Computed values

When ScSnTe (P4/nmm, no. 129) (+1% biaxial strain in the (001) plane) is calculated with DFT-PBEsol, the out-of-plane strain normal to (001) is -0.657 %.
We ran AM05 on AlAsGaN (R3m, no. 160) (+3.6% shear strain between [0001] and [11-20]) and found that its calculated electronic band gap is 0.0 eV.
We ran DFT-HSE06 on Ag$_2$S$_3$Si (Imm2, no. 44) and found that its calculated electronic band gap is 1.6 eV.
We ran DFT-HSE06 on AlGeLa (P6/mmm, no. 191) and found that its mean density of states in a window of roughly ±0.2 eV centred on E$_F$ is 0.249 states/eV per atom.
When InPt$_5$ (P-62m, no. 189) is calculated with DFT (LDA), the average volume per atom is 15 Å³ per atom.
When Cd$_3$Se$_3$TeZn (P3m1, no. 156) is calculated with DFT-PBEsol (remark: doubtful), the phonon thermal conductivity along the c-axis at 300 K is 5.639 W m⁻¹ K⁻¹.
When AgAuGa$_2$Se$_4$ (P2/m, no. 10) is calculated with PBEsol+D3, the aggregate compressional wave velocity V$_P$ is 2.054 km/s, the polycrystalline transverse sound velocity is 1.040 km/s and the Debye temperature Θ$_D$ from the average sound velocity is 115.4 K.
We ran DFT-PBEsol on CsRb3TlBr5 (P1) and found that its mean interatomic distance between rubidium and its 6 nearest neighbouring atoms is 3.429 Å.
We ran GFN1-xTB (tight binding) on GeSi$_4$Sn$_3$ (P2, no. 3) (-1.2% uniaxial strain along [001]) and found that its lowest ω$_{opt}$(Γ) (< 0 if imaginary) is 27.83 cm⁻¹.
When C$_4$Si$_3$Ti (R3m, no. 160) (at 4 GPa) is calculated with DFT-r2SCAN, the average volume per atom is 11 Å³ per atom.
When CdPd$_7$ (Fm-3m, no. 225) (+1.2% uniaxial strain along [110]) is calculated with DFT-PBEsol, the lowest ω$_{opt}$(Γ) (< 0 if imaginary) is 92.24 cm⁻¹.
We ran DFT-r2SCAN on CaCo$_2$Si$_2$ (I4/mmm, no. 139) (+2.4% biaxial strain in the (001) plane, other dimensions held) and found that its lowest ω$_{opt}$(Γ) (< 0 if imaginary) is 198.5 cm⁻¹.
When Br$_4$In$_2$Se (I4/mmm, no. 139) is calculated with DFT-r2SCAN (remark: doubtful), the electron band mass is 0.63 m₀.
When In$_2$Se (R-3m, no. 166) (on the lattice of In2S) is calculated with DFT-PBEsol (remark: without LO-TO splitting), the ω$_{max}$(Γ) is 154 cm⁻¹.
We ran DFT-PBEsol on B$_4$MoSi (P6/mmm, no. 191) and found that its formation energy from the elements is 0.1 eV per atom.
We ran DFT-HSE06 on CaMg$_2$O$_8$P$_2$ (P-3, no. 147) and found that its average volume per atom is 13 Å³ per atom.